Simulation summary

monoclinic Pd₁₉Pt₂Au₆O₃₀ (C2/m) was studied in r²SCAN, with independent particles, where its film's extinction coefficient k at 193 nm equals 1.55 and its film's refractive index n at 193 nm equals 2.02.